{"formula": "ZnGa2S4", "sg": "P-42m", "xc": "PBEsol+D3", "remark": "doubtful: it includes the strain energy of another functional's geometry", "total-energy difference E − E_I-4 [meV atom⁻¹]": 6.38}
{"formula": "LiH2N", "sg": "P-421m", "xc": "MACE-MPA-0+D3(BJ) (machine-learned potential)", "total-energy difference E − E_I-4 [meV atom⁻¹]": 21.17}
{"formula": "defect stannite zinc indium selenide", "sg": "I-42m", "xc": "PBE+D4", "total-energy difference E − E_I-4 [meV atom⁻¹]": 3.28}
{"formula": "stannite-type CZTS", "xc": "PBE+D3", "total-energy difference E − E_I-4 [meV atom⁻¹]": 2.86}